First-principles data

[DFT-r2SCAN] amorphous In-Ga-Zn oxide (In:Ga:Zn = 1:2:1), O atom (bonded to 2 Ga and 1 Zn; 3.07 Å from the defect) at interstitial H (charge -1; as a hydroxyl; nearest metals Zn at 2.5 Å, Ga at 2.5 Å, Ga at 2.6 Å, Zn at 2.9 Å and Ga at 3.1 Å) (remark: not checked against measurements; a learned potential made the glass; it may ionize in a larger cell; metals trap two of the electrons, and in HSE06 such forms are almost never as stable as charge +1; includes a lasting rearrangement of the glass; without the cell's charged background, about 0.2 eV higher per unit of positive charge; with the core hole its sign may differ): initial-state O 1s binding-energy shift (relative to its element's mean in the defect-free film) = 0.11 eV, initial-state O 1s binding-energy shift (relative to the same atom without the defect) = -0.60 eV
[DFT-r2SCAN] a-In–Ga–Zn–O with cation ratio In:Ga:Zn = 4:1:1, O atom (bonded to 2 In and 1 Ga; 2.85 Å from the defect) at interstitial H (charge -1; as H on metal; nearest metals Zn at 1.7 Å, In at 1.8 Å, Ga at 2.8 Å, In at 3.3 Å and In at 3.4 Å) (remark: not checked against measurements; a learned potential made the glass; usually not the lowest form at this charge; without the cell's charged background, about 0.2 eV higher per unit of positive charge; with the core hole its sign may differ): initial-state O 1s binding-energy shift (relative to its element's mean in the defect-free film) = -0.34 eV, initial-state O 1s binding-energy shift (relative to the same atom without the defect) = -0.02 eV
[DFT-r2SCAN] amorphous In-Zn-O with In:Zn = 5:1, O atom (bonded to 3 In and 1 Zn; 3.04 Å from the defect) at an O vacancy holding two H (charge +2; as one H on metal and a hydroxyl; the missing O was bonded to 2 In and 1 Zn; nearest metals Zn at 1.9 Å, In at 2.3 Å, In at 2.5 Å, Zn at 2.7 Å and In at 3.4 Å) (remark: not checked against measurements; a learned potential made the glass; without the cell's charged background, about 0.2 eV higher per unit of positive charge; with the core hole its sign may differ): initial-state O 1s binding-energy shift (relative to its element's mean in the defect-free film) = -0.16 eV, initial-state O 1s binding-energy shift (relative to the same atom without the defect) = 0.31 eV
[DFT-r2SCAN] amorphous In-Zn-O with In:Zn = 1:5, O atom (bonded to 1 In and 3 Zn; 3.62 Å from the defect) at interstitial H (charge -1; as a hydroxyl; nearest metals Zn at 2.4 Å, Zn at 2.6 Å, Zn at 2.7 Å, Zn at 2.9 Å and Zn at 3.0 Å) (remark: not checked against measurements; a learned potential made the glass; it may ionize in a larger cell; metals trap two of the electrons, and in HSE06 such forms are almost never as stable as charge +1; without the cell's charged background, about 0.2 eV higher per unit of positive charge; with the core hole its sign may differ): initial-state O 1s binding-energy shift (relative to its element's mean in the defect-free film) = -0.36 eV, initial-state O 1s binding-energy shift (relative to the same atom without the defect) = -0.36 eV
[DFT-r2SCAN] amorphous In-Ga oxide (In:Ga = 2:1), O atom (bonded to 2 In and 1 Ga; 2.59 Å from the defect) at an O vacancy (charge 0; the missing O was bonded to 4 In; nearest metals In at 1.8 Å, In at 1.9 Å, In at 2.4 Å, In at 2.5 Å and Ga at 3.5 Å) (remark: not checked against measurements; a learned potential made the glass; with the core hole its sign may differ): initial-state O 1s binding-energy shift (relative to its element's mean in the defect-free film) = -0.07 eV, initial-state O 1s binding-energy shift (relative to the same atom without the defect) = 0.25 eV
[DFT-r2SCAN] amorphous Ga-Zn-O with Ga:Zn = 1:5, O atom (bonded to 4 Zn; 3.55 Å from the defect) at interstitial H (charge +1; as a hydroxyl; nearest metals Zn at 2.5 Å, Ga at 2.5 Å, Zn at 2.5 Å, Zn at 2.6 Å and Zn at 2.7 Å) (remark: not checked against measurements; a learned potential made the glass; without the cell's charged background, about 0.2 eV higher per unit of positive charge; with the core hole its sign may differ): initial-state O 1s binding-energy shift (relative to its element's mean in the defect-free film) = -0.08 eV, initial-state O 1s binding-energy shift (relative to the same atom without the defect) = 0.12 eV
[DFT-r2SCAN] amorphous In-Ga-O with In:Ga = 1:5, O atom (bonded to 3 Ga; 3.25 Å from the defect) at an O vacancy holding one H (charge +1; as H on metal; the missing O was bonded to 1 In and 2 Ga; nearest metals Ga at 1.6 Å, In at 2.3 Å, Ga at 2.7 Å, Ga at 2.9 Å and Ga at 3.2 Å) (remark: not checked against measurements; a learned potential made the glass; includes a lasting rearrangement of the glass; without the cell's charged background, about 0.2 eV higher per unit of positive charge; with the core hole its sign may differ): initial-state O 1s binding-energy shift (relative to its element's mean in the defect-free film) = 0.41 eV, initial-state O 1s binding-energy shift (relative to the same atom without the defect) = 0.14 eV
[DFT-r2SCAN] amorphous In-Ga-Zn oxide (In:Ga:Zn = 10:1:1), O atom (bonded to 3 In and 1 Zn; 3.02 Å from the defect) at an O vacancy holding one H (charge +1; as H on metal; the missing O was bonded to 3 In and 1 Zn; nearest metals In at 2.2 Å, In at 2.3 Å, Zn at 2.7 Å, In at 2.7 Å and Zn at 3.6 Å) (remark: not checked against measurements; a learned potential made the glass; without the cell's charged background, about 0.2 eV higher per unit of positive charge; with the core hole its sign may differ): initial-state O 1s binding-energy shift (relative to its element's mean in the defect-free film) = 0.23 eV, initial-state O 1s binding-energy shift (relative to the same atom without the defect) = 0.19 eV
[DFT-r2SCAN] reduced-density amorphous InGaZnO4 (ρ = 5.24 g cm⁻³), O atom (bonded to 1 In, 1 Ga and 1 Zn; 2.90 Å from the defect) at an O vacancy holding two H (charge 0; as two H on metals; the missing O was bonded to 1 In, 1 Ga and 1 Zn; nearest metals Ga at 1.7 Å, Zn at 2.0 Å, In at 2.6 Å, Zn at 3.0 Å and In at 3.6 Å) (remark: not checked against measurements; a learned potential made the glass; includes a lasting rearrangement of the glass; with the core hole its sign may differ): initial-state O 1s binding-energy shift (relative to its element's mean in the defect-free film) = -0.03 eV, initial-state O 1s binding-energy shift (relative to the same atom without the defect) = 0.14 eV
[DFT-r2SCAN] a-In–Ga–Zn–O with cation ratio In:Ga:Zn = 3:1:2, O atom (neighbours Ga at 1.93 Å (which has 4 O), Zn at 1.98 Å (4 O), In at 2.27 Å (5 O), In at 2.31 Å (6 O); 2.77 Å from the defect) at an O vacancy (charge +2; the missing O was bonded to 2 In, 1 Ga and 1 Zn; nearest metals In at 1.9 Å, Ga at 2.0 Å, In at 2.6 Å, In at 2.9 Å and Zn at 3.2 Å) (remark: not checked against measurements; a learned potential made the glass; includes a lasting rearrangement of the glass; without the cell's charged background, about 0.2 eV higher per unit of positive charge; with the core hole its sign may differ): initial-state O 1s binding-energy shift (relative to its element's mean in the defect-free film) = 0.77 eV, initial-state O 1s binding-energy shift (relative to the same atom without the defect) = 0.56 eV
[DFT-r2SCAN] glassy Ga2O3, O atom (bonded to 3 Ga; 3.69 Å from the defect) (the higher in shift of 2 such) at interstitial H (charge -1; as H on metal; nearest metals Ga at 1.5 Å, Ga at 2.6 Å, Ga at 3.4 Å, Ga at 3.4 Å and Ga at 3.5 Å) (remark: not checked against measurements; a learned potential made the glass; usually not the lowest form at this charge; without the cell's charged background, about 0.2 eV higher per unit of positive charge; with the core hole its sign may differ): initial-state O 1s binding-energy shift (relative to its element's mean in the defect-free film) = -0.11 eV, initial-state O 1s binding-energy shift (relative to the same atom without the defect) = -0.03 eV
[DFT-r2SCAN] amorphous In-Ga-O with In:Ga = 1:2, O atom (of a hydroxyl; neighbours Ga at 1.88 Å (which has 4 O), In at 2.21 Å (5 O); H at 0.975 Å; 0.97 Å from the defect) at interstitial H (charge -1; as a hydroxyl; nearest metals Ga at 2.4 Å, Ga at 2.5 Å, Ga at 2.8 Å, In at 2.9 Å and In at 3.2 Å) (remark: not checked against measurements; a learned potential made the glass; metals trap two of the electrons, and in HSE06 such forms are almost never as stable as charge +1; includes a lasting rearrangement of the glass; without the cell's charged background, about 0.2 eV higher per unit of positive charge; with the core hole its sign may differ): initial-state O 1s binding-energy shift (relative to its element's mean in the defect-free film) = 0.59 eV, initial-state O 1s binding-energy shift (relative to the same atom without the defect) = 0.62 eV